Relaxed structures from a DFT study of an ordered monolayer of the carboxylic acid C7H5F9O2 (R-COOH → RCOO* + H*, R = 1H,1H,2H,2H-perfluorohexyl, H* on a surface anion) on bare rutile SnO2(110)

They can include metastable forms, forms that only their symmetry keeps from distorting, and reference structures, such as a clean host or a free molecule. Many lattices were held, and may come from another functional. Learned potentials proposed many of the starting structures, and made any amorphous part.

A slab (14 C, 18 F, 10 H, 84 O and 40 Sn atoms), relaxed in rev-vdW-DF2 with the first 60 atoms held:
166
Lattice="4.0184 10.9975 0 -9.0874 1.8329 0 0 0 42" pbc="T T F"
O -4.546 0.916 1
O -1.925 2.749 1
O 0.697 4.582 1
O -5.77 8.248 1
O -3.148 10.081 1
Sn -3.235 1.833 2.164
Sn -0.614 3.666 2.164
Sn 2.007 5.498 2.164
Sn -4.459 9.164 2.164
Sn -1.838 10.997 2.164
O -7.065 1.728 2.286
O 0.594 1.937 2.285
O -4.444 3.561 2.286
O -1.823 5.394 2.286
O -5.872 5.603 2.285
O 0.799 7.226 2.286
O -3.251 7.436 2.285
O -0.63 9.269 2.285
O -5.668 10.892 2.286
O 1.992 11.102 2.285
Sn -0.002 0 2.57
Sn -6.468 3.666 2.57
Sn -3.847 5.499 2.57
Sn -1.226 7.331 2.57
Sn 1.395 9.164 2.57
O -4.546 0.916 3.616
O -1.924 2.749 3.616
O 0.697 4.582 3.616
O -5.77 8.248 3.616
O -3.148 10.08 3.616
O -0.003 0 4.556
O -6.469 3.666 4.556
O -3.848 5.499 4.556
O -1.226 7.332 4.556
O 1.395 9.165 4.556
Sn -4.546 0.916 5.634
Sn -1.925 2.749 5.634
Sn 0.696 4.582 5.634
Sn -5.77 8.248 5.634
Sn -3.149 10.081 5.634
O -2.482 0.756 5.745
O 0.139 2.589 5.745
O -3.989 2.91 5.744
O -1.367 4.743 5.744
O -6.327 6.254 5.745
O 1.254 6.576 5.744
O -3.706 8.087 5.745
O -1.085 9.92 5.745
O -5.213 10.242 5.744
O -2.591 12.075 5.744
Sn -7.779 2.749 5.898
Sn -5.158 4.582 5.898
Sn -2.537 6.415 5.898
Sn 0.084 8.248 5.898
Sn 2.706 10.081 5.898
O -0.002 0 7.166
O -6.468 3.666 7.166
O -3.847 5.499 7.166
O -1.226 7.331 7.166
O 1.395 9.164 7.166
O -1.923 2.77 7.772
O 0.669 4.577 7.766
O -5.765 8.242 7.755
O -3.125 10.091 7.766
O -0.544 11.916 7.769
Sn 1.993 5.495 9.037
Sn -4.447 9.174 9.047
Sn -3.235 1.835 9.066
Sn -0.621 3.663 9.123
O -5.632 10.835 9.128
Sn -1.838 11.002 9.119
O 1.957 11.152 9.135
O -7.031 1.691 9.223
O 0.562 1.985 9.215
O -4.417 3.518 9.203
O -1.789 5.353 9.212
Sn -3.853 5.503 9.241
O -5.914 5.656 9.156
O 0.83 7.181 9.203
O -3.279 7.49 9.181
O -0.663 9.315 9.212
Sn -6.47 3.676 9.278
Sn -1.226 7.336 9.274
Sn 1.403 9.174 9.26
Sn 4.007 10.989 9.261
O -4.511 0.92 10.429
O -1.945 2.729 10.448
O 0.737 4.598 10.438
O -5.767 8.237 10.396
O -3.187 10.064 10.446
O -3.925 5.58 11.276
O 1.492 9.151 11.3
O 3.946 10.943 11.296
O -6.462 3.735 11.367
O -1.224 7.335 11.362
O -1.373 4.744 12.396
Sn -5.756 8.231 12.395
O -1.099 9.914 12.431
O -2.58 12.083 12.388
O 0.149 2.603 12.481
Sn -1.922 2.759 12.528
Sn 0.674 4.58 12.501
Sn -3.151 10.116 12.53
Sn -0.528 11.896 12.49
Sn -7.832 2.709 12.604
Sn 0.147 8.292 12.625
O -2.508 0.8 12.708
O -3.984 2.875 12.679
Sn -5.109 4.609 12.709
Sn -2.573 6.39 12.671
O 1.295 6.543 12.702
O -3.72 8.12 12.706
O -6.353 6.296 12.787
Sn 2.71 10.088 12.837
O -5.204 10.162 12.765
O -9.012 1.844 13.975
O -6.478 3.637 14.016
O -3.792 5.462 13.964
O -1.209 7.349 14.006
O 1.329 9.17 13.979
H -6.056 3.014 14.647
O 0.231 4.442 14.637
O -0.952 11.741 14.611
O -1.552 2.985 14.667
H -0.784 6.783 14.683
O -2.704 10.258 14.654
C -0.589 3.621 15.207
C -1.69 10.842 15.169
H 0.683 9.893 15.78
H -7.343 4.857 16.052
H -8.265 3.354 16.305
C -1.278 10.425 16.563
C 0.253 10.423 16.65
H 0.642 11.45 16.622
C -0.304 3.35 16.669
C -8.087 4.367 16.7
H -1.713 9.436 16.765
F 2.671 8.718 16.904
F -5.988 2.645 17.101
H -1.138 2.799 17.12
H -0.162 4.31 17.189
H -1.714 11.133 17.285
F -5.22 4.694 17.454
F 2.844 10.852 17.49
C 2.328 9.634 17.865
C 0.773 9.748 17.889
C -6.004 3.707 17.987
F 0.263 8.464 18.002
C -7.469 4.247 18.075
F -3.417 2.41 18.167
F -3.908 11.401 18.235
F -4.575 9.319 18.479
F -7.414 5.473 18.705
F -8.195 3.405 18.892
F 0.406 10.423 19.042
C -4.606 10.551 19.033
C 3.013 9.227 19.207
C -3.805 3.083 19.285
C -5.365 3.212 19.324
F -3.213 4.296 19.28
F -5.869 1.979 19.619
F 2.303 8.23 19.811
F 3.045 10.31 20.034
F -4 10.495 20.237
F -5.681 4.074 20.33
F -3.384 2.4 20.365

A slab (14 C, 18 F, 10 H, 84 O and 40 Sn atoms), relaxed in rev-vdW-DF2 with the first 60 atoms held:
166
Lattice="13.1059 9.1646 0 -3.8451 5.4987 0 0 0 42" pbc="T T F"
O 0.697 4.582 1
O 3.318 6.415 1
O 5.939 8.248 1
O 8.56 10.081 1
O 11.181 11.913 1
Sn -0.614 3.666 2.164
Sn 2.007 5.498 2.164
Sn 4.628 7.331 2.164
Sn 7.249 9.164 2.164
Sn 9.871 10.997 2.164
O 0.594 1.937 2.285
O 3.216 3.77 2.285
O -1.823 5.394 2.286
O 5.837 5.603 2.285
O 0.799 7.226 2.286
O 8.458 7.436 2.285
O 3.42 9.059 2.286
O 11.079 9.269 2.285
O 6.041 10.892 2.286
O 8.662 12.725 2.286
Sn 2.619 1.833 2.57
Sn 5.24 3.666 2.57
Sn 7.861 5.498 2.57
Sn 10.483 7.331 2.57
Sn 13.104 9.164 2.57
O 0.697 4.582 3.616
O 3.318 6.415 3.616
O 5.939 8.248 3.616
O 8.56 10.08 3.616
O 11.181 11.913 3.616
O 2.619 1.833 4.556
O 5.24 3.666 4.556
O 7.861 5.499 4.556
O 10.482 7.332 4.556
O 13.103 9.165 4.556
Sn 0.696 4.582 5.634
Sn 3.317 6.415 5.634
Sn 5.939 8.248 5.634
Sn 8.56 10.081 5.634
Sn 11.181 11.914 5.634
O 0.139 2.589 5.745
O 2.76 4.421 5.745
O -1.368 4.743 5.744
O 5.381 6.254 5.745
O 1.254 6.576 5.744
O 8.002 8.087 5.745
O 3.875 8.409 5.744
O 10.624 9.92 5.745
O 6.496 10.242 5.744
O 9.117 12.075 5.744
Sn 1.308 0.917 5.898
Sn 3.93 2.749 5.898
Sn 6.551 4.582 5.898
Sn 9.172 6.415 5.898
Sn 11.793 8.248 5.898
O 2.619 1.833 7.166
O 5.24 3.666 7.166
O 7.861 5.498 7.166
O 10.483 7.331 7.166
O 13.104 9.164 7.166
O 0.704 4.563 7.751
O 3.349 6.416 7.765
O 5.939 8.226 7.769
O 8.582 10.075 7.777
O 11.173 11.887 7.766
Sn -0.619 3.653 9.041
Sn 2.021 5.499 9.043
O 0.833 7.161 9.111
Sn 4.639 7.326 9.12
Sn 7.251 9.157 9.067
O 6.075 10.837 9.138
Sn 9.875 10.988 9.124
O 0.568 1.981 9.214
O 3.179 3.815 9.172
O -1.783 5.34 9.17
O 5.814 5.64 9.23
O 8.428 7.476 9.197
O 3.462 9.011 9.2
O 11.061 9.311 9.229
O 8.71 12.68 9.195
Sn 6.643 12.816 9.236
Sn -3.831 5.495 9.275
Sn -1.212 7.326 9.267
Sn 1.395 9.144 9.257
Sn 4.028 10.99 9.271
O -1.897 2.78 10.44
O 0.681 4.592 10.393
O 3.269 6.42 10.437
O 5.958 8.282 10.443
O 8.52 10.084 10.452
O -1.155 7.299 11.313
O 1.372 9.042 11.287
O 6.656 12.744 11.264
O -3.766 5.492 11.366
O 4.091 10.976 11.355
O 5.386 6.23 12.317
Sn 0.705 4.573 12.396
O 10.628 9.903 12.356
Sn 3.333 6.406 12.511
Sn 5.948 8.196 12.513
O 3.917 8.398 12.535
Sn 8.565 10.082 12.518
Sn 11.188 11.876 12.508
O 9.156 12.073 12.511
O 2.724 4.43 12.631
Sn 2.672 10.03 12.58
Sn 7.932 13.717 12.61
O 0.136 2.613 12.689
Sn -2.446 6.441 12.699
O 7.994 8.095 12.693
Sn 5.389 11.918 12.707
O -1.323 4.679 12.773
O 1.277 6.5 12.765
Sn 0.1 8.24 12.833
O 6.51 10.168 12.786
O 5.289 3.744 13.945
O 10.521 7.368 13.933
O 2.593 1.842 14.011
O 7.831 5.503 14.018
O 9.259 14.654 14.013
H -0.409 0.622 14.645
H 7.362 6.165 14.575
O 3.707 6.53 14.614
O 8.967 10.253 14.623
O 5.748 7.581 14.677
O 10.989 11.344 14.661
C 4.772 6.914 15.199
C 10.053 10.631 15.18
H 9.997 8.113 15.806
H 5.58 4.526 15.938
F 2.944 4.331 16.133
F 0.822 7.646 16.242
F -0.731 5.427 16.315
C 10.261 10.124 16.594
C 4.909 6.51 16.655
H 8.593 8.731 16.704
C 9.691 8.699 16.694
C 5.135 4.984 16.838
H 11.334 10.167 16.836
F 6.429 11.286 16.919
F 1.78 2.18 17.094
C 3.867 4.207 17.144
H 5.757 7.056 17.084
H 3.994 6.827 17.183
H 9.746 10.813 17.287
C 0.284 8.182 17.379
C -0.769 5.776 17.618
F 8.294 6.492 17.632
H 5.822 4.828 17.683
C -0.957 7.321 17.805
C 10.167 7.949 17.908
C 5.797 11.975 17.921
F 7.706 13.387 17.938
F -1.823 5.142 18.192
F 0.367 5.36 18.22
F 3.267 4.693 18.297
F 1.227 8.066 18.375
F 6.712 9.048 18.431
F 4.542 9.391 18.54
F 2.64 2.043 19.129
F 9.768 8.558 19.083
C 5.729 9.648 19.145
C 5.975 11.189 19.258
F 7.246 11.361 19.724
F 5.091 11.673 20.176
F 5.711 9.108 20.379

A slab (14 C, 18 F, 10 H, 84 O and 40 Sn atoms), relaxed in rev-vdW-DF2 with the first 60 atoms held:
166
Lattice="4.0184 10.9975 0 -9.0874 1.8329 0 0 0 42" pbc="T T F"
O -4.546 0.916 1
O -1.925 2.749 1
O 0.697 4.582 1
O -5.77 8.248 1
O -3.148 10.081 1
Sn -3.235 1.833 2.164
Sn -0.614 3.666 2.164
Sn 2.007 5.498 2.164
Sn -4.459 9.164 2.164
Sn -1.838 10.997 2.164
O -7.065 1.728 2.286
O 0.594 1.937 2.285
O -4.444 3.561 2.286
O -1.823 5.394 2.286
O -5.872 5.603 2.285
O 0.799 7.226 2.286
O -3.251 7.436 2.285
O -0.63 9.269 2.285
O -5.668 10.892 2.286
O 1.992 11.102 2.285
Sn -0.002 0 2.57
Sn -6.468 3.666 2.57
Sn -3.847 5.499 2.57
Sn -1.226 7.331 2.57
Sn 1.395 9.164 2.57
O -4.546 0.916 3.616
O -1.924 2.749 3.616
O 0.697 4.582 3.616
O -5.77 8.248 3.616
O -3.148 10.08 3.616
O -0.003 0 4.556
O -6.469 3.666 4.556
O -3.848 5.499 4.556
O -1.226 7.332 4.556
O 1.395 9.165 4.556
Sn -4.546 0.916 5.634
Sn -1.925 2.749 5.634
Sn 0.696 4.582 5.634
Sn -5.77 8.248 5.634
Sn -3.149 10.081 5.634
O -2.482 0.756 5.745
O 0.139 2.589 5.745
O -3.989 2.91 5.744
O -1.367 4.743 5.744
O -6.327 6.254 5.745
O 1.254 6.576 5.744
O -3.706 8.087 5.745
O -1.085 9.92 5.745
O -5.213 10.242 5.744
O -2.591 12.075 5.744
Sn -7.779 2.749 5.898
Sn -5.158 4.582 5.898
Sn -2.537 6.415 5.898
Sn 0.084 8.248 5.898
Sn 2.706 10.081 5.898
O -0.002 0 7.166
O -6.468 3.666 7.166
O -3.847 5.499 7.166
O -1.226 7.331 7.166
O 1.395 9.164 7.166
O -4.551 0.927 7.747
O -1.916 2.777 7.766
O 0.68 4.588 7.767
O -5.758 8.247 7.769
O -3.177 10.076 7.761
Sn -3.227 1.844 9.045
Sn -1.852 10.997 9.029
Sn -0.616 3.673 9.116
Sn 2.005 5.504 9.064
Sn -4.469 9.163 9.122
O 1.954 11.161 9.129
O -7.03 1.69 9.206
O 0.563 1.991 9.205
O -4.42 3.507 9.183
O -1.789 5.359 9.213
Sn -3.855 5.5 9.239
O -5.915 5.643 9.171
O 0.83 7.19 9.209
O -3.278 7.49 9.202
O -0.671 9.324 9.161
O -5.64 10.842 9.176
Sn -6.472 3.672 9.287
Sn -1.223 7.343 9.278
Sn 1.392 9.179 9.265
Sn 4.008 10.998 9.261
O -1.96 2.731 10.449
O 0.727 4.587 10.426
O -5.788 8.213 10.446
O -3.112 10.106 10.428
O -0.524 11.903 10.383
O -3.9 5.485 11.266
O 1.338 9.29 11.303
O 3.972 10.997 11.294
O -6.44 3.651 11.388
O -1.2 7.388 11.365
O -1.373 4.77 12.382
O -5.232 10.241 12.385
Sn -0.519 11.901 12.38
O 0.127 2.609 12.477
Sn -1.934 2.786 12.531
Sn 0.673 4.592 12.479
O -3.705 8.112 12.45
Sn -5.767 8.261 12.528
Sn -3.191 10.11 12.489
Sn -2.584 6.409 12.615
O -2.533 0.816 12.744
Sn -7.841 2.726 12.662
O -4.013 2.864 12.726
Sn -5.129 4.624 12.725
O -6.373 6.289 12.747
O 1.26 6.551 12.656
Sn 0.143 8.299 12.696
O -2.538 12.075 12.685
O -1.13 9.972 12.772
Sn 2.703 10.091 12.782
O -3.81 5.526 13.947
O -9.053 1.829 13.977
O -6.476 3.643 14.038
O -1.216 7.289 14.01
O 1.415 9.128 13.993
O -1.641 3.136 14.647
O 0.279 4.407 14.606
O -3.555 9.871 14.604
H -1.586 7.829 14.74
O -5.444 8.557 14.663
H -6.839 4.132 14.805
C -0.74 3.873 15.172
C -4.534 9.284 15.188
F -0.999 11.063 15.918
F 1.645 11.447 15.966
C -0.934 4.202 16.637
H -1.655 5.04 16.646
F -2.036 8.639 16.612
H -3.421 11.278 16.559
F -7.814 4.348 16.657
H 0.916 5.325 16.697
C -4.633 9.497 16.687
F -5.901 6.346 16.934
F 0.634 8.968 16.928
H -5.627 9.939 16.866
H -1.432 3.359 17.135
F -5.083 3.875 17.16
H -4.643 8.51 17.177
C -3.551 10.424 17.241
C -0.997 10.69 17.239
C 0.35 4.636 17.342
C 1.609 11.104 17.26
C -2.209 9.734 17.459
C 0.42 10.14 17.594
F 2.77 10.472 17.579
C 1.22 3.446 17.7
F -2.494 1.232 18.014
C -6.397 5.667 18.019
F -1.215 11.812 18
H -3.853 10.824 18.221
C -5.403 4.501 18.33
H 0.123 5.154 18.286
F -3.496 5.971 18.293
F -2.135 9.216 18.737
F 0.687 2.775 18.777
F 0.48 9.896 18.938
F -3.206 3.918 19.027
C -4.067 4.962 19.001
F -6.418 6.528 19.09
F -5.979 3.595 19.171
F -4.27 5.379 20.265

A slab (80 O and 40 Sn atoms), relaxed in rev-vdW-DF2 with the first 60 atoms held:
120
Lattice="4.0184 10.9975 0 -9.0874 1.8329 0 0 0 42" pbc="T T F"
O -4.546 0.916 1
O -1.925 2.749 1
O 0.697 4.582 1
O -5.77 8.248 1
O -3.148 10.081 1
Sn -3.235 1.833 2.164
Sn -0.614 3.666 2.164
Sn 2.007 5.498 2.164
Sn -4.459 9.164 2.164
Sn -1.838 10.997 2.164
O -7.065 1.728 2.286
O 0.594 1.937 2.285
O -4.444 3.561 2.286
O -1.823 5.394 2.286
O -5.872 5.603 2.285
O 0.799 7.226 2.286
O -3.251 7.436 2.285
O -0.63 9.269 2.285
O -5.668 10.892 2.286
O 1.992 11.102 2.285
Sn -0.002 0 2.57
Sn -6.468 3.666 2.57
Sn -3.847 5.499 2.57
Sn -1.226 7.331 2.57
Sn 1.395 9.164 2.57
O -4.546 0.916 3.616
O -1.924 2.749 3.616
O 0.697 4.582 3.616
O -5.77 8.248 3.616
O -3.148 10.08 3.616
O -0.003 0 4.556
O -6.469 3.666 4.556
O -3.848 5.499 4.556
O -1.226 7.332 4.556
O 1.395 9.165 4.556
Sn -4.546 0.916 5.634
Sn -1.925 2.749 5.634
Sn 0.696 4.582 5.634
Sn -5.77 8.248 5.634
Sn -3.149 10.081 5.634
O -2.482 0.756 5.745
O 0.139 2.589 5.745
O -3.989 2.91 5.744
O -1.367 4.743 5.744
O -6.327 6.254 5.745
O 1.254 6.576 5.744
O -3.706 8.087 5.745
O -1.085 9.92 5.745
O -5.213 10.242 5.744
O -2.591 12.075 5.744
Sn -7.779 2.749 5.898
Sn -5.158 4.582 5.898
Sn -2.537 6.415 5.898
Sn 0.084 8.248 5.898
Sn 2.706 10.081 5.898
O -0.002 0 7.166
O -6.468 3.666 7.166
O -3.847 5.499 7.166
O -1.226 7.331 7.166
O 1.395 9.164 7.166
O -4.551 0.923 7.744
O -1.928 2.755 7.744
O 0.691 4.59 7.745
O -5.774 8.254 7.745
O -3.154 10.087 7.744
Sn -3.238 1.837 9.028
Sn -0.617 3.67 9.028
Sn 2.005 5.502 9.028
Sn -4.462 9.168 9.029
Sn -1.841 11.001 9.028
O -7.03 1.677 9.192
O 0.553 1.996 9.171
O -4.408 3.51 9.191
O -1.787 5.343 9.19
O -5.913 5.661 9.173
O 0.835 7.175 9.194
O -3.291 7.494 9.174
O -0.67 9.327 9.173
O -5.632 10.841 9.191
O 1.95 11.16 9.174
Sn -0.006 0.005 9.297
Sn -6.473 3.671 9.296
Sn -3.851 5.503 9.297
Sn -1.23 7.337 9.297
Sn 1.391 9.169 9.298
O -1.923 2.747 10.392
O 0.699 4.577 10.393
O -5.766 8.242 10.393
O -3.144 10.075 10.393
O -0.525 11.909 10.392
O -0.018 0.022 11.345
O -6.48 3.684 11.345
O -3.862 5.518 11.346
O -1.243 7.356 11.345
O 1.378 9.187 11.347
Sn -4.549 0.92 12.398
Sn -1.928 2.755 12.398
Sn 0.693 4.587 12.399
Sn -5.774 8.253 12.399
Sn -3.152 10.087 12.398
O -2.524 0.816 12.727
O 0.096 2.651 12.731
O -3.957 2.864 12.689
O -1.337 4.699 12.681
O -6.37 6.315 12.73
O 1.285 6.532 12.684
O -3.75 8.15 12.73
O -1.128 9.982 12.735
O -5.182 10.198 12.681
O -2.56 12.031 12.685
Sn -7.784 2.756 12.817
Sn -5.162 4.589 12.822
Sn -2.542 6.422 12.82
Sn 0.08 8.255 12.819
Sn 2.701 10.088 12.824
O -6.463 3.656 14.014
O -3.843 5.494 14.016
O -1.222 7.326 14.014
O 1.398 9.157 14.016
O -5.065 12.825 14.016
